Simulation summary

With rev-vdW-DF2//r2SCAN+rVV10, we obtain for butylsilane adsorbed on amorphous HfO2 surface with an OH density of 6.7 nm⁻² (in-plane cell area 1.19 nm²) (remark: not checked against measurements; one patch of a glass that a learned potential made) a molecular adsorption energy (negative if bound) of -0.70 eV.
With rev-vdW-DF2//r2SCAN+rVV10, we obtain for HfCl4 adsorbed on a full inhibitor layer of aniline (bound by aniline → C6H6N* + ½ H2; 3.7 per nm²) on clean (110) surface of copper (in-plane cell area 1.08 nm²) (remark: not checked against measurements) a molecular adsorption energy (negative if bound) of -0.48 eV.
With ωB97M-V//r2SCAN+rVV10, we obtain for HfCl4 adsorbed on a full inhibitor layer of (dimethylamino)trimethylsilane (bound by SiMe3(NMe2) + H* → SiC3H9* + C2H7N; 2.8 per nm²), less one molecule per cell, on wurtzite-phase ZnO(0001) hydroxylated to a coverage of 5.6 bridge-bonded OH per nm² (in-plane cell area 1.44 nm²) (remark: not checked against measurements; includes a rearrangement of the surface; the polar slab has an unscreened field) a molecular adsorption energy (negative if bound) of -3.76 eV.
With rev-vdW-DF2//r2SCAN+rVV10, we obtain for HfCl4 adsorbed on a full inhibitor layer of acetone (bound by acetone → C3H5O* + ½ H2; 4.7 per nm²) on bare W(110) (1.48 nm² cell) (remark: not checked against measurements; the adsorbed precursor has a lower state, perhaps behind a barrier) a molecular adsorption energy (negative if bound) of -0.39 eV.
Calculations on pentakis(dimethylamido)tantalum adsorbed on disordered RuO2 layer on Ru(0001), with 3.8 OH per nm² (a model of ruthenium's native oxide) (1.57 nm² cell) with RPBE//r2SCAN+rVV10 (remark: not checked against measurements; its electronic state is in doubt; one patch of a glass that a learned potential made) yield a molecular adsorption energy (negative if bound) of 0.61 eV.
Calculations on H2O adsorbed on a full inhibitor layer of diethyl sulfide (bound by Et2S → C2H5S* + C2H5*; 2.5 per nm²) on clean (0001) surface of ruthenium (in-plane cell area 1.57 nm²) with r2SCAN+rVV10 (remark: this method missed its lab check on layers' densities and losses; the reference surface relaxed to a lower form) yield a molecular adsorption energy (negative if bound) of -0.55 eV.
With optB88-vdW//r2SCAN+rVV10, we obtain for (cyclopentadienyl)indium adsorbed on a full inhibitor layer of aniline (bound by aniline → C6H6N* + ½ H2; 2.6 per nm²), less one molecule per cell, on clean (110) surface of molybdenum (in-plane cell area 1.54 nm²) (remark: not checked against measurements) a molecular adsorption energy (negative if bound) of -1.65 eV.
Calculations on bis(1-dimethylamino-2-propoxo)nickel adsorbed on a full inhibitor layer of (dimethylamino)trimethylsilane (bound by SiMe3(NMe2) + H* → SiC3H9* + C2H7N; 0.7 per nm²) on methylated a-SiO2 (SiOCH model) with 2.8 Si-CH3 and 1.4 OH per nm² (in-plane cell area 1.45 nm²) with optB88-vdW//r2SCAN+rVV10 (remark: not checked against measurements; one patch of a glass that a learned potential made; the slab may have a lower form) yield a molecular adsorption energy (negative if bound) of -1.20 eV.
Calculations on MoCl5 adsorbed on a full inhibitor layer of p-toluidine (bound by toluidine → C7H8N* + ½ H2; 5.6 per nm²), less one molecule per cell, on bare TiN(100) (1.78 nm² cell) with optB88-vdW//r2SCAN+rVV10 (remark: not checked against measurements; the adsorbed precursor is ionized, so this holds only at about one per cell) yield a molecular adsorption energy (negative if bound) of -1.36 eV.
Calculations on H2 adsorbed on hydroxylated monoclinic ZrO2(-111), with 4.5 bridging OH per nm², carrying the product of O-H* + Mo(NtBu)2(NMe2)2 → O-Mo(NtBu)2(NMe2)* + HNMe2 (in-plane cell area 1.33 nm²) with optB88-vdW//r2SCAN+rVV10 (remark: not checked against measurements) yield a molecular adsorption energy (negative if bound) of -0.12 eV.
With r2SCAN+rVV10, we obtain for (1,3-cyclohexadiene)(p-cymene)ruthenium adsorbed on amorphous MoO3 with an OH density of 4.1 nm⁻², as a model of native Mo oxide (in-plane cell area 1.46 nm²) (remark: not checked against measurements; one patch of a glass that a learned potential made) a molecular adsorption energy (negative if bound) of -1.97 eV.
With rev-vdW-DF2//r2SCAN+rVV10, we obtain for HfCl4 adsorbed on a full inhibitor layer of (dimethylamino)trimethylsilane (bound by SiMe3(NMe2) + H* → SiC3H9* + C2H7N; 3.3 per nm²) on Si0.5Ge0.5(100) with OH on each dimer's Si and H on its Ge, on alternate sides of the row (in-plane cell area 1.22 nm²) (remark: not checked against measurements; one random arrangement of the alloy) a molecular adsorption energy (negative if bound) of -0.30 eV.
Calculations on bis(ethylcyclopentadienyl)ruthenium adsorbed on a full inhibitor layer of 3-hexyne (bound by hexyne + H* → C6H11*; 2.8 per nm²), less one molecule per cell, on Cu2O(100) slab with 5.6 bridge-bonded OH per nm² (native Cu oxide model) (in-plane cell area 1.43 nm²) with optB88-vdW//r2SCAN+rVV10 (remark: not checked against measurements) yield a molecular adsorption energy (negative if bound) of -1.32 eV.
Calculations on MoCl5 adsorbed on bare tetragonal W2N(001), of the β-Mo2N type (1.46 nm² cell) with rev-vdW-DF2//r2SCAN+rVV10 (remark: not checked against measurements; its electronic state is in doubt; the slab has a lower form) yield a molecular adsorption energy (negative if bound) of -7.15 eV.
With r2SCAN+rVV10, we obtain for MoCl5 adsorbed on a full inhibitor layer of butanethiol (bound by BuSH → C4H9S* + H*; 4.4 per nm²), less one molecule per cell, on pristine NiSi(010) in the Pnma setting, where b is the smallest lattice parameter (in-plane cell area 1.13 nm²) (remark: not checked against measurements; includes a rearrangement of the surface; the reference layer relaxed to a lower form; the slab has a lower form) a molecular adsorption energy (negative if bound) of -2.11 eV.
Calculations on HfCl4 adsorbed on a full inhibitor layer of aniline (bound by aniline → aniline*; 0.9 per nm²) on fluorine-functionalized amorphous Al2O3 at a coverage of 7.2 F/nm² (in-plane cell area 1.11 nm²) with ωB97M-V//r2SCAN+rVV10 (remark: not checked against measurements; one patch of a glass that a learned potential made; the slab has a lower form) yield a molecular adsorption energy (negative if bound) of -1.55 eV.